crystal & space group & case & theory & surface energy [J/m²] \\
\hline
BeNi$_{15}$Si$_{24}$ & P3m1, trigonal & (10$\bar{1}$1) surface plane, spin polarization neglected & r2SCAN & 1.76 \\
CrMo$_{12}$Si$_{23}$ & P1, triclinic & (120) surface plane & r2SCAN & 2.06 \\